Computed values

GaSnSe3 [P-31m] was studied in rMS-RPBEl (remark: doubtful: it includes the strain energy of another functional's geometry), where its ΔH_f equals -0.22 eV atom⁻¹.

Within rSCAN, CdHgBe2Te4 [P3m1] (remark: doubtful: it includes the strain energy of another functional's geometry) is found to have a ΔH_f of -0.32 eV atom⁻¹.

Within rev-vdW-DF2, Zr6RuAlC4 [P-6m2] (remark: doubtful: it includes the strain energy of another functional's geometry) is found to have a ΔH_f of -0.77 eV atom⁻¹.

ZrMoS4 [Pmmn] was studied in r2SCAN+rVV10, where its ΔH_f equals -1.24 eV atom⁻¹.

Within DFT (r2SCAN), Ba4TlIn3Sb4 [Cm] is found to have a ΔH_f of -0.86 eV atom⁻¹.

Hf2NiAl [Pmm2] was studied in PET-OMat-S (machine-learned potential), where its ΔH_f equals -0.29 eV atom⁻¹.

Within DFT (r2SCAN), Ti6AlSiC4 [P-6m2] is found to have a ΔH_f of -0.95 eV atom⁻¹.

Within PET-MAD-S 1.6 (machine-learned potential), Ag2Pt5 [I4/mmm] is found to have a ΔH_f of -0.01 eV atom⁻¹.